Relaxed structures from a DFT study of an ordered monolayer of C6H6O (R-OH → RO* + ½ H2, R = phenyl) on bare Au(111)

They can include metastable forms, forms that only their symmetry keeps from distorting, and reference structures, such as a clean host or a free molecule. Many lattices were held, and may come from another functional. Learned potentials proposed many of the starting structures, and made any amorphous part.

A slab (24 Au, 12 C, 10 H and 2 O atoms), relaxed in rev-vdW-DF2 with the first 12 atoms held:
48
Lattice="-4.3491 7.5328 0 -4.3491 -2.5109 0 0 0 30" pbc="T T F"
Au -4.349 -0.837 1
Au -1.45 -0.837 1
Au -5.799 1.674 1
Au -2.899 1.674 1
Au -7.248 4.185 1
Au -4.349 4.185 1
Au -2.899 -1.674 3.367
Au -4.349 0.837 3.367
Au -1.45 0.837 3.367
Au -5.799 3.348 3.367
Au -2.899 3.348 3.367
Au -4.349 5.859 3.367
Au -7.248 2.534 5.736
Au -4.331 2.515 5.737
Au -4.322 -2.482 5.77
Au -2.882 0.006 5.765
Au -1.452 2.512 5.764
Au -5.782 5.025 5.758
Au -1.463 -0.768 8.083
Au -5.786 1.717 8.105
Au -4.285 4.108 8.128
Au -4.341 -0.854 8.159
Au -2.808 1.759 8.182
Au -7.092 4.258 8.151
O -4.307 6.026 9.751
O -3.527 0.506 9.963
H -3.355 2.974 10.918
H -2.181 -1.057 11.053
C -4.076 0.938 11.108
C -4.39 6.216 11.091
H -6.61 3.482 11.415
H -4.937 -0.997 11.558
C -3.889 2.265 11.559
C -5.642 6.45 11.689
C -4.767 0.019 11.928
C -7.58 3.666 11.887
C -4.317 2.633 12.831
C -5.73 6.663 13.061
C -5.186 0.401 13.197
H -4.142 3.656 13.176
C -7.684 3.881 13.259
H -2.361 -0.682 13.509
C -4.954 1.702 13.661
H -1.358 2.187 13.826
H -6.778 3.872 13.868
C -4.577 6.639 13.854
H -5.284 1.992 14.662
H -4.645 6.819 14.93

A slab (24 Au, 12 C, 10 H and 2 O atoms), relaxed in rev-vdW-DF2 with the first 12 atoms held:
48
Lattice="-4.3491 7.5328 0 -4.3491 -2.5109 0 0 0 30" pbc="T T F"
Au -4.349 -0.837 1
Au -1.45 -0.837 1
Au -5.799 1.674 1
Au -2.899 1.674 1
Au -7.248 4.185 1
Au -4.349 4.185 1
Au -2.899 -1.674 3.367
Au -4.349 0.837 3.367
Au -1.45 0.837 3.367
Au -5.799 3.348 3.367
Au -2.899 3.348 3.367
Au -4.349 5.859 3.367
Au -5.788 0.005 5.732
Au -4.331 -2.488 5.77
Au -2.906 0.02 5.763
Au -7.254 2.537 5.759
Au -4.328 2.538 5.75
Au -5.793 5.029 5.751
Au -1.446 -0.81 8.084
Au -5.778 1.719 8.057
Au -2.946 1.816 8.149
Au -4.247 -0.672 8.18
Au -7.34 4.328 8.169
Au -4.247 4.318 8.174
O -5.833 3.839 9.846
O -1.375 1.257 9.861
H -5.017 1.177 10.739
C -1.476 1.713 11.131
C -5.892 4.289 11.117
H -8.026 4.65 11.065
H -3.765 4.047 11.448
C -5.432 0.504 11.5
C -7.124 4.67 11.686
H -2.294 -0.166 11.809
C -4.722 4.326 11.902
C -1.993 0.841 12.11
C -5.558 0.918 12.824
C -7.186 5.038 13.028
H -5.245 1.928 13.099
C -4.799 4.7 13.241
C -2.114 1.268 13.429
H -8.15 5.322 13.457
C -1.724 2.561 13.794
H -3.885 4.724 13.839
C -6.027 5.05 13.813
H -2.522 0.581 14.175
H -1.818 2.893 14.83
H -6.079 5.346 14.864

A slab (24 Au, 12 C, 10 H and 2 O atoms), relaxed in rev-vdW-DF2 with the first 12 atoms held:
48
Lattice="5.7987 5.0219 0 -2.8994 5.0219 0 0 0 30" pbc="T T F"
Au 0 1.674 1
Au -1.45 4.185 1
Au 1.45 4.185 1
Au 4.349 4.185 1
Au 0 6.696 1
Au 2.899 6.696 1
Au 0 3.348 3.367
Au 2.899 3.348 3.367
Au -1.45 5.859 3.367
Au 1.45 5.859 3.367
Au 4.349 5.859 3.367
Au 2.899 8.37 3.367
Au 2.845 5.026 5.733
Au 5.751 5.026 5.728
Au 1.4 7.532 5.726
Au 4.331 7.53 5.749
Au 1.401 2.52 5.808
Au -0.05 5.033 5.752
Au -1.566 4.174 8.089
Au 4.24 4.157 8.099
Au 2.813 6.714 8.107
Au -0.14 1.716 8.166
Au 1.4 4.184 8.161
Au -0.119 6.71 8.158
O 0.589 5.39 10.003
O 0.092 0.539 10.059
H -0.119 3.097 10.803
H 2.997 4.631 10.874
C 1.279 5.951 11.007
C 0.333 1.025 11.27
H 2.658 2.422 11.345
C 2.521 5.435 11.444
C 0.172 2.395 11.592
C 0.701 7.031 11.712
H -2.047 4.094 12.032
C -2.166 5.148 12.291
C 3.096 5.92 12.616
C 0.392 2.839 12.892
C 1.278 7.492 12.887
H 4.046 5.508 12.96
H 0.284 3.902 13.118
H 3.689 3.274 13.443
C 2.473 6.932 13.354
C -1.97 5.606 13.588
C 0.762 1.94 13.9
H 2.934 7.298 14.275
H -1.674 4.898 14.368
H 0.938 2.297 14.918

A slab (28 Au, 12 C, 10 H and 2 O atoms), relaxed in rev-vdW-DF2 with the first 14 atoms held:
52
Lattice="-2.8994 10.0437 0 -4.3491 -2.5109 0 0 0 30" pbc="T T F"
Au -4.349 -0.837 1
Au -1.45 -0.837 1
Au -2.899 1.674 1
Au -4.349 4.185 1
Au -1.45 4.185 1
Au -5.799 6.696 1
Au -2.899 6.696 1
Au -2.899 -1.674 3.367
Au -4.349 0.837 3.367
Au -1.45 0.837 3.367
Au -5.799 3.348 3.367
Au -2.899 3.348 3.367
Au -4.349 5.859 3.367
Au -2.899 8.37 3.367
Au -4.351 -2.451 5.732
Au -4.319 2.55 5.747
Au -2.896 5.076 5.733
Au -2.924 0.058 5.793
Au -1.45 2.534 5.789
Au -5.817 5.053 5.751
Au -4.323 7.56 5.758
Au -1.443 -0.746 8.095
Au -4.354 4.312 8.107
Au -1.447 4.34 8.088
Au -5.815 6.783 8.099
Au -4.302 -0.707 8.184
Au -2.936 6.812 8.246
Au -2.922 1.839 8.265
O -4.607 -1.458 10.283
H -1.878 3.174 10.313
O -2.425 6.464 10.383
H -5.083 6.994 10.413
C -2.351 2.225 10.604
C -1.465 1.096 10.786
H -4.226 3.165 11.173
C -3.601 2.272 11.282
C -4.658 6.568 11.333
C -3.268 6.28 11.382
C -1.934 0.016 11.585
H -4.205 9.172 11.681
C -4.001 1.214 12.078
C -3.161 0.088 12.217
C -5.47 6.361 12.439
H -6.535 6.592 12.365
H -4.962 1.237 12.595
C -2.741 5.8 12.619
H -1.668 5.619 12.68
H -3.492 -0.758 12.825
C -4.94 5.868 13.638
C -3.567 5.598 13.716
H -5.589 5.703 14.5
H -3.135 5.227 14.65

A slab (28 Au, 12 C, 10 H and 2 O atoms), relaxed in rev-vdW-DF2 with the first 14 atoms held:
52
Lattice="-2.8994 10.0437 0 -4.3491 -2.5109 0 0 0 30" pbc="T T F"
Au -4.349 -0.837 1
Au -1.45 -0.837 1
Au -2.899 1.674 1
Au -4.349 4.185 1
Au -1.45 4.185 1
Au -5.799 6.696 1
Au -2.899 6.696 1
Au -2.899 -1.674 3.367
Au -4.349 0.837 3.367
Au -1.45 0.837 3.367
Au -5.799 3.348 3.367
Au -2.899 3.348 3.367
Au -4.349 5.859 3.367
Au -2.899 8.37 3.367
Au -4.315 -2.475 5.744
Au -2.891 0.049 5.722
Au -4.341 2.546 5.747
Au -2.878 5.069 5.749
Au -1.459 2.548 5.768
Au -5.834 5.081 5.785
Au -4.35 7.553 5.788
Au -4.337 4.308 8.043
Au -4.31 -0.724 8.118
Au -1.445 -0.702 8.114
Au -1.468 4.302 8.137
Au -2.794 1.775 8.182
Au -2.862 6.85 8.208
Au -5.835 6.851 8.262
O -4.293 1.998 9.932
O -3.248 5.916 10.248
H -4.834 8.053 10.356
C -5.316 7.104 10.628
C -4.444 5.963 10.779
H -2.242 0.805 11.094
C -4.343 1.304 11.083
H -4.26 -1.985 11.246
H -2.095 4.188 11.322
C -6.56 7.146 11.312
C -3.184 0.729 11.646
C -4.909 4.876 11.573
H -4.284 3.985 11.654
C -1.215 3.735 11.785
C -2.62 8.588 12.087
C -6.135 4.943 12.206
H -3.575 8.615 12.613
H -2.12 6.602 12.804
C -3.247 0.136 12.906
C -1.262 3.131 13.038
H -2.339 -0.275 13.354
C -4.454 0.076 13.61
H -2.214 3.075 13.573
H -4.493 -0.393 14.595

A slab (28 Au, 12 C, 10 H and 2 O atoms), relaxed in rev-vdW-DF2 with the first 14 atoms held:
52
Lattice="-7.2484 2.5109 0 -5.7987 -5.0219 0 0 0 30" pbc="T T F"
Au -8.698 -3.348 1
Au -5.799 -3.348 1
Au -10.148 -0.837 1
Au -7.248 -0.837 1
Au -4.349 -0.837 1
Au -1.45 -0.837 1
Au -5.799 1.674 1
Au -7.248 -4.185 3.367
Au -11.598 -1.674 3.367
Au -8.698 -1.674 3.367
Au -5.799 -1.674 3.367
Au -2.899 -1.674 3.367
Au -7.248 0.837 3.367
Au -4.349 0.837 3.367
Au -7.254 -2.543 5.742
Au -4.35 -2.549 5.721
Au -5.795 -0.023 5.714
Au -10.131 -2.55 5.753
Au -8.713 -0.019 5.753
Au -2.886 -0.029 5.802
Au -7.263 2.477 5.759
Au -5.786 -3.398 8.144
Au -7.247 -0.875 8.096
Au -4.414 -0.889 8.143
Au -5.824 1.618 8.139
Au -8.753 -3.362 8.171
Au -10.195 -0.861 8.153
Au -1.493 -0.881 8.2
O -7.935 -3.024 10.248
O -8.316 1.312 10.361
H -10.514 -2.445 10.62
H -3.714 -0.964 10.581
C -8.418 -2.172 11.125
C -9.813 -1.919 11.278
C -1.709 -0.595 11.329
C -3.132 -0.52 11.4
H -6.447 -1.717 11.884
C -7.515 -1.526 12.02
C -10.267 -1.083 12.288
H -4.091 -3.398 12.388
C -0.962 -0.039 12.409
H -7.121 2.399 12.357
C -3.761 0.105 12.465
H -4.853 0.178 12.481
C -7.991 -0.718 13.039
C -9.367 -0.483 13.179
C -7.402 -4.448 13.472
C -3.005 0.664 13.504
H -7.287 -0.237 13.725
H -9.733 0.181 13.965
H -6.813 -4.011 14.283
H -3.501 1.187 14.325

A slab (16 Au, 6 C, 5 H and 1 O atoms), relaxed in rev-vdW-DF2 with the first 8 atoms held:
28
Lattice="-2.8994 5.0219 0 -4.3491 -2.5109 0 0 0 30" pbc="T T F"
Au -4.349 -0.837 1
Au -1.45 -0.837 1
Au -5.799 1.674 1
Au -2.899 1.674 1
Au -2.899 -1.674 3.367
Au -4.349 0.837 3.367
Au -1.45 0.837 3.367
Au -2.899 3.348 3.367
Au -2.889 0.014 5.734
Au -1.446 2.503 5.747
Au -2.889 4.989 5.733
Au -4.357 2.497 5.792
Au -4.282 -0.886 8.069
Au -4.322 4.192 8.14
Au -2.847 1.601 8.155
Au -5.706 1.67 8.17
O -2.127 2.96 10.024
H -4.082 -2.008 10.494
C -3.133 3.434 10.773
C -0.429 -0.196 10.971
H -3.885 1.462 11.267
C -3.991 2.533 11.456
C -1.391 0.267 11.871
H -1.502 1.344 12.013
C -4.931 3.012 12.36
C -2.186 -0.632 12.579
H -5.57 2.303 12.893
H -2.932 -0.268 13.29

A slab (16 Au, 6 C, 5 H and 1 O atoms), relaxed in rev-vdW-DF2 with the first 8 atoms held:
28
Lattice="5.7987 0 0 2.8994 5.0219 0 0 0 30" pbc="T T F"
Au 2.899 1.674 1
Au 5.799 1.674 1
Au 4.349 4.185 1
Au 7.248 4.185 1
Au 1.45 0.837 3.367
Au 4.349 0.837 3.367
Au 2.899 3.348 3.367
Au 5.799 3.348 3.367
Au 2.899 0.015 5.742
Au 5.795 0.008 5.743
Au 4.336 2.538 5.739
Au 7.235 2.517 5.715
Au 2.878 1.745 8.121
Au 5.76 1.71 8.116
Au 7.175 4.23 8.085
Au 4.353 4.269 8.169
O 7.71 3.629 10.174
H 4.423 2.958 10.556
C 2.834 4.424 10.692
C 4.181 3.985 10.833
H 4.388 1.056 11.046
C 5.413 0.704 11.174
C 5.109 4.759 11.55
H 6.12 4.373 11.665
C 6.343 1.441 11.894
C 1.848 0.963 12.091
H 6.051 2.401 12.32
H 2.568 1.554 12.661

A slab (16 Au, 6 C, 5 H and 1 O atoms), relaxed in rev-vdW-DF2 with the first 8 atoms held:
28
Lattice="5.7987 0 0 2.8994 5.0219 0 0 0 30" pbc="T T F"
Au 2.899 1.674 1
Au 5.799 1.674 1
Au 4.349 4.185 1
Au 7.248 4.185 1
Au 1.45 0.837 3.367
Au 4.349 0.837 3.367
Au 2.899 3.348 3.367
Au 5.799 3.348 3.367
Au 4.327 2.528 5.733
Au 7.232 2.511 5.716
Au 8.689 5.015 5.729
Au 2.895 0.016 5.75
Au 2.859 1.704 8.146
Au 5.746 1.665 8.075
Au 4.342 4.228 8.145
Au 7.158 4.213 8.089
O 2.069 3.24 10.072
H 4.591 2.578 10.493
C 2.977 4.012 10.665
C 4.319 3.578 10.837
H 4.506 0.618 11.043
C 5.526 0.263 11.196
C 5.222 4.334 11.599
H 6.233 3.952 11.729
C 0.634 0.99 11.955
C 1.938 0.519 12.168
H 6.121 1.938 12.394
H 2.642 1.101 12.768
